Pb$_{2}$Sb$_{2}$Te$_{5}$ (P-3m1, no. 164) by DFT (r2SCAN) => formation energy -0.23 eV per atom
LiIrH$_{8}$ (I-4, no. 82) by r²SCAN+D4 => formation energy -0.14 eV per atom
cubic perovskite barium ruthenate by DFT (r2SCAN) => formation energy -2.01 eV per atom
Na$_{2}$TiS$_{3}$ (C2/m, no. 12) by r²SCAN+rVV10 => formation energy -1.52 eV per atom
Cs$_{2}$CrBr$_{4}$ (P4/mmm, no. 123) by r²SCAN+U => formation energy -1.59 eV per atom
AgAuF5 (Imma) by DFT (r2SCAN) => formation energy -1.23 eV per atom
NdPb5Sb4 (No. 166) by r²SCAN+rVV10 => formation energy -0.22 eV per atom
NiFeF$_{6}$ (P4/m, no. 83) by r²SCAN+U => formation energy -2.20 eV per atom
TaOS (Pmmn, no. 59) by r²SCAN+rVV10 => formation energy -1.82 eV per atom
Cs3LaBr6 (R-3c) by DFT (r2SCAN) => formation energy -2.17 eV per atom
Sb$_{2}$Se$_{2}$S (Pnma, no. 62) by r²SCAN+rVV10 => formation energy -0.30 eV per atom
NaScGe2O6 (Pmc21, no. 26), spin-restricted by DFT (r2SCAN) => formation energy -2.31 eV per atom